| crystal | method | remark | thermodynamic threshold energy at 0 K [eV] |
|---|---|---|---|
| the gas-phase dissociative ionization e⁻ + GaCl(OH) → Ga(OH)⁺ + Cl + 2 e⁻ | ωB97M-V//ωB97X-D3(BJ) | not checked against measurements | 11.71 |